First-principles data

strontium calcium silicide (SrCaSi) (Pnma, No. 62), temperature: 300 by Boltzmann equation in PET-MAD (on a structure that the potential relaxed and DFT didn't) -> free path beyond which half of the heat is carried at 300 K by the Boltzmann equation in a learned potential 32.4 nm
tungsten iridium boride (W2IrB2) (Immm, No. 71) by r2SCAN meta-GGA -> density 17.09 g/cm³, cohesive energy 7.41 eV/atom, states at Fermi level 0.36 per eV per atom
Mg2ZnN2 (P3m1) by r2SCAN meta-GGA -> computed band gap 1.1 eV
CoTcSb2O6 (R3, No. 146) by r2SCAN meta-GGA -> formation energy -1.4 eV per atom